r2SCAN-D4//ωB97X-D3(BJ) predicts that dissociative ionization of gaseous GeCl(OH)2 by electron impact to give GeCl(OH) + OH⁺ + 2 e⁻ (remark: not checked against measurements) has a thermochemical threshold Eth(0 K) of 15.19 eV.